compound	symmetry	functional	remark	result
CsCoPdF6	Imma, No. 74	r2SCAN+U	-	cell volume per atom 16.4 Å^3/atom
Ta2Cr3B4	P21/c, No. 14	r²SCAN	metallic, and in good metals electrons carry most of the heat	Pugh ratio (K/G) 1.37; P-wave velocity VP 7.62 km s⁻¹; shear-wave speed cs 4.64 km s⁻¹; average sound velocity 5.12 km s⁻¹; TD 711 K; glass limit of κ_lat 2.0 W/m·K
Ti2V4Al3	C2/m, No. 12	r²SCAN	metallic, and in good metals electrons carry most of the heat	Pugh ratio (K/G) 1.78; P-wave velocity VP 6.74 km s⁻¹; shear-wave speed cs 3.83 km s⁻¹; average sound velocity 4.25 km s⁻¹; TD 511 K; glass limit of κ_lat 1.3 W/m·K
LiCa2ScTe4	P2/m, No. 10	r2SCAN with spin–orbit coupling	-	r2SCAN+SOC band gap 0.48 eV
Sc6PtP2Se3	C2/m, No. 12	r²SCAN	-	Se 4p PDOS per atom integrated over occupied states 4.8; Se 4p-band center vs. EF (occupied states) -4.56 eV
Sr4Fe3MoO12	P4/mmm, No. 123	r2SCAN+U shifted to the HSE06 gap	-	n(E ⊥ c) at 589 nm 1.95; refractive index n in the crystallographic c direction at λ = 589 nm 2.60
K2HfSnTe4	P2/m, No. 10	HSE	-	calculated electronic band gap 0.37 eV
Sc3Pt4Sn4	Immm, No. 71	r²SCAN	-	mean Bader atomic volume of scandium 12.4 Å3; mean Bader atomic volume of platinum 23.6 Å3; mean Bader atomic volume of tin 22.5 Å3
Fe4Ga	I4/m, No. 87	r²SCAN	-	imaginary part of the interband dielectric function at 0.5 eV 49; imaginary part of the interband dielectric function at 0.75 eV 32; imaginary part of the interband dielectric function at 1 eV 23; imaginary part of the interband dielectric function at 1.25 eV 18; imaginary part of the interband dielectric function at 1.5 eV 17; imaginary part of the interband dielectric function at 2 eV 16
Sc6MgCo2	Immm, No. 71	r²SCAN	-	average net Bader charge per Sc atom 1.04 e; average net Bader charge per Mg atom -0.94 e; average net Bader charge per Co atom -2.65 e
AuAlSn	P4/nmm, No. 129	r²SCAN	-	Sn 5p PDOS per atom integrated over occupied states 2.5; Sn 5p-band center vs. EF (occupied states) -3.40 eV
Cu2MgMn4(PO4)6	P1, No. 1	r2SCAN+U	-	energy above the ground-state hull 61 meV per atom; density ρ 3.55 g/cm^3